compound & space group & theory & net magnetization [μB/atom] \\
\hline
ScTi2VO6 & R3 & GGA-PBEsol & 0.20 \\